| crystal | case | method | remark | energy of the relaxed post-impact slab and all outgoing species at rest, relative to the initial slab plus the isolated projectile [eV] |
|---|---|---|---|---|
| Si(100)-(2×1), with one H on each dimer atom | one impact of a neutral 50 eV Ar atom, incident at 55° from the normal, on a line that passes 1.07 Å from H 1.4 Å above the top and 1.85 Å from Si at the top, slab at 0 K | PBEsol on r²SCAN geometries | not checked against measurements; a longer run might end differently; one trajectory, not a mean | 9.61 |